[HSE06] (110)-oriented VGeO4 surface (space group I41md), film thickness 4.4 Å: ionisation energy = 7.30 eV
[HSE12] CdHg3Se2Te2 (space group R3m), (11-20) surface, 6.7 Å film: ionisation energy = 5.76 eV
[HSE06] (100)-oriented Ba2CrO3F surface (space group P4/nmm), film thickness 7.9 Å: ionisation energy = 3.49 eV
[HSE06+D3] Sn2SSe3 (space group P-1), 2D sheet, 2 ML: ionisation energy = 6.65 eV
[r²SCAN+SOC] InGa3N2Sb2 (space group Cm), (010) surface, 9.5 Å film: ionisation energy = 4.83 eV
[HSE06] (010)-oriented IrAsTe surface (space group Pca21), film thickness 18.5 Å: ionisation energy = 5.31 eV
[r²SCAN] (001)-oriented NaMgSb surface (space group P4/nmm), film thickness 7.6 Å: ionisation energy = 3.27 eV
[LDA] (11-20)-oriented KClF2 surface (space group R-3m), film thickness 6.5 Å: ionisation energy = 6.23 eV
[PBEsol] (10-10)-oriented PdRhSe3 surface (space group R-3), film thickness 3.7 Å: ionisation energy = 5.04 eV
[HSE06] (100)-oriented LuAgTe2 surface (space group P-421m), film thickness 3.4 Å: ionisation energy = 5.57 eV
[r²SCAN] (11-20)-oriented UBi2O6 surface (space group P-3m1), film thickness 7.8 Å: ionisation energy = 5.57 eV
[PBEsol+D3] (100)-oriented Rb4OBr2 surface (space group I4/mmm), film thickness 8.1 Å: ionisation energy = 1.86 eV
[r²SCAN] Li2TiO3 (space group C2/c), (010) surface, 4.3 Å film: ionisation energy = 6.32 eV
[PBEsol] (010)-oriented Cd3ZnSe3Te surface (space group Cm), film thickness 10.7 Å: ionisation energy = 5.59 eV
[TASK] (110)-oriented BeSiSb2 surface (space group I-42d), film thickness 12.3 Å: ionisation energy = 4.82 eV
[HISS] Sn2ZnO3 (space group Pmmn), 2D sheet, 1-layer slab: ionisation energy = 6.14 eV